Calculated properties

[GGA-PBEsol] NaInSe2 in R-3m: cell length a = 3.972 Å, cell parameter along the c axis = 20.90 Å, crystallographic density Dx = 5.158 g/cm^3, average distance from each atom to its closest neighbor = 2.823 Å; vs experimental value: a = 3.972, c = 20.89 Å (CsCl2I type)
[PET-MAD-S 1.6 (machine-learned potential)] AlWRuC in P-6m2: atomic volume = 12.2 A^3/atom
[GGA-PBEsol] rock-salt strontium sulfide in Fm-3m: hole eff. mass (directional harmonic avg.) = 0.503 m_0, GH = 34.66 GPa, Hill-averaged Young's modulus = 85.46 GPa, stiffness matrix element C11 = 122.9 GPa, stiffness matrix element C12 = 18.55 GPa
[rev-vdW-DF2] TaV2B6 in R-3m: N(E) within ~0.4 eV of EF = 0.431 states/eV per atom
[RPBE] α-titanium in P6_3/mmc, under an applied pressure of 9 GPa: theoretical band gap = 0.00 eV; vs experimental value: Ti (P63/mmc) at ambient pressure: band gap = 0 eV (a metal, no gap)
[GGA-PBEsol] HfMoCN in P3m1: N(E) within ~0.2 eV of EF = 0.357 states/eV per atom, mean Fermi speed = 3.590 10⁵ m/s, GH = 178.1 GPa, Hill-averaged Young's modulus = 445.4 GPa, stiffness matrix element C11 = 523.2 GPa, stiffness matrix element C12 = 198.7 GPa
[PET-OMAD-S (machine-learned potential)] B2 AgCd: GH = 16.27 GPa, Hill-averaged Young's modulus = 46.03 GPa, stiffness matrix element C11 = 90.25 GPa, stiffness matrix element C12 = 89.83 GPa, stiffness matrix element C44 = 53.21 GPa, Poisson's ratio from the Hill-averaged bulk and shear moduli = 0.415
[GGA-PBEsol] bcc chromium, under an applied pressure of 6 GPa: theoretical band gap = 0.00 eV; vs experimental value: Cr (bcc, Im-3m) at ambient pressure: band gap = 0 eV (a metal, no gap)